[r2SCAN on r2SCAN+rVV10 geometries] Ir(111) (clean surface), Cl atom (in Cl3Ti; bonded to Ti, and to Ir of the surface; one of 2 alike) of the adsorbed product of the step TiCl4 → TiCl3* + Cl*, adsorbed at a surface density of 0.98 × 10¹⁴ per cm² (remark: the product may have lower forms): ground-state partial charge on Cl from Bader analysis = -0.49 e, final-state Bader charge of Cl, including the core-hole charge = -0.01 e, change in adsorbate Bader electron population from the ground state to the core-hole state (overestimates electron transfer) = 0.66
[r2SCAN on r2SCAN+rVV10 geometries] bare Si0.5Ge0.5(100) in the p(2×2) buckled-dimer reconstruction, Cl atom (bonded to Zr; one of 2 alike) of intact adsorbed ZrCl4, adsorbed at a surface density of 0.82 × 10¹⁴ per cm² (remark: one random arrangement of the alloy): ground-state partial charge on Cl from Bader analysis = -0.57 e, final-state Bader charge of Cl, including the core-hole charge = 0.06 e, change in adsorbate Bader electron population from the ground state to the core-hole state (overestimates electron transfer) = 0.43
[r2SCAN on r2SCAN+rVV10 geometries] HfO2 (amorphous, 6.7 surface OH per nm²), Cl atom (in Cl5W; bonded to W, and to Hf of the surface) of reacted WCl6 (split into Cl5W (on Hf and O) and Cl (on Hf)), adsorbed at a surface density of 0.84 × 10¹⁴ per cm² (remark: one small patch, and a learned potential made the glass; other products may be lower): ground-state partial charge on Cl from Bader analysis = -0.61 e, final-state Bader charge of Cl, including the core-hole charge = 0.03 e, change in adsorbate Bader electron population from the ground state to the core-hole state (overestimates electron transfer) = 0.13
[r2SCAN on r2SCAN+rVV10 geometries] Rh(111) (clean surface), Cl atom (in Cl2Ti; bonded to Ti, and to Rh of the surface; one of 2 alike) of the adsorbed product of the step TiCl3* → TiCl2* + Cl* (earlier: TiCl4 dissociates at its bond to Cl), adsorbed at a surface density of 1.01 × 10¹⁴ per cm² (remark: the product may have lower forms): ground-state partial charge on Cl from Bader analysis = -0.59 e, final-state Bader charge of Cl, including the core-hole charge = -0.03 e, change in adsorbate Bader electron population from the ground state to the core-hole state (overestimates electron transfer) = 0.64
[r2SCAN on r2SCAN+rVV10 geometries] clean GaN(10-10) surface, Cl atom (in Cl2HSi; bonded to Si) of reacted SiHCl3 (split into Cl2HSi (on Ga and N) and Cl (on Ga)), adsorbed at a surface density of 1.01 × 10¹⁴ per cm² (remark: other products may be lower): ground-state partial charge on Cl from Bader analysis = -0.74 e, final-state Bader charge of Cl, including the core-hole charge = 0.02 e, change in adsorbate Bader electron population from the ground state to the core-hole state (overestimates electron transfer) = 0.19
[r2SCAN on r2SCAN+rVV10 geometries] Co(0001) (clean surface), Cl atom (bonded to W, and to 2 Co of the surface; one of 3 alike) of intact adsorbed WCl5, adsorbed at a surface density of 1.19 × 10¹⁴ per cm²: ground-state partial charge on Cl from Bader analysis = -0.55 e, final-state Bader charge of Cl, including the core-hole charge = -0.05 e, change in adsorbate Bader electron population from the ground state to the core-hole state (overestimates electron transfer) = 0.67, highest minus lowest initial-state Cl 2p3/2 core-level shift (CLS) among like atoms = 0.21 eV
[r2SCAN on r2SCAN+rVV10 geometries] clean (010)-oriented NiSi surface (Pnma convention, b shorter than a and c), Cl atom (bonded to Si, and to Ni of the surface) of intact adsorbed SiMe2Cl2, adsorbed at a surface density of 0.89 × 10¹⁴ per cm² (remark: the thin slab distorts; the surface is metastable, as it has a lower form; at best metastable, as a reacted form is lower): ground-state partial charge on Cl from Bader analysis = -0.75 e, final-state Bader charge of Cl, including the core-hole charge = -0.11 e, change in adsorbate Bader electron population from the ground state to the core-hole state (overestimates electron transfer) = 0.33
[r2SCAN on r2SCAN+rVV10 geometries] clean TiN(100) surface, Cl atom (bonded to Ti of the surface) of reacted PCl3 (split into Cl2P (on Ti) and Cl (on Ti)), adsorbed at a surface density of 0.86 × 10¹⁴ per cm² (remark: other products may be lower): ground-state partial charge on Cl from Bader analysis = -0.68 e, final-state Bader charge of Cl, including the core-hole charge = -0.01 e, change in adsorbate Bader electron population from the ground state to the core-hole state (overestimates electron transfer) = 0.45
[r2SCAN on r2SCAN+rVV10 geometries] 0.5 ML O(3-fold hollow)/W(110)-(2×1), Cl atom (bonded to 3 W of the surface) of the adsorbed product of the step HfCl4 → HfCl3* + Cl*, adsorbed at a surface density of 0.88 × 10¹⁴ per cm² (remark: the product may have lower forms): ground-state partial charge on Cl from Bader analysis = -0.55 e, final-state Bader charge of Cl, including the core-hole charge = -0.04 e, change in adsorbate Bader electron population from the ground state to the core-hole state (overestimates electron transfer) = 0.53
[r²SCAN] sapphire (aluminum(III) oxide), Cl_O-Mg_Al associate, charge 0, atom: Cl with 3 Al at 2.12 to 2.24 Å, 1 Mg at 2.29 Å and 5 O at 2.70 to 2.71 Å, part of the defect: ground-state q_Bader(Cl) = -0.89 e
[r2SCAN on r2SCAN+rVV10 geometries] fluorinated hexagonal (wurtzite) ZnO(10-10) with a surface F density of 11.9 nm⁻², Cl atom (in Cl4Ta; bonded to Ta; one of 2 alike) of reacted TaCl5 (split into Cl4Ta (on F, O and Zn) and Cl (on Zn)), adsorbed at a surface density of 0.75 × 10¹⁴ per cm² (remark: the surface is metastable, as it has a lower form; other products may be lower): ground-state partial charge on Cl from Bader analysis = -0.47 e, final-state Bader charge of Cl, including the core-hole charge = 0.13 e, change in adsorbate Bader electron population from the ground state to the core-hole state (overestimates electron transfer) = 0.34, highest minus lowest initial-state Cl 2p3/2 core-level shift (CLS) among like atoms = 0.28 eV
[r²SCAN] columbium [Im-3m, no. 229], Cl diffusing interstitially, at the highest-energy saddle point for 3D diffusion, Cl coordinated by 8 Nb: q_Bader(Cl) = -1.10 e, QTAIM atomic basin volume of Cl = 15.4 Å³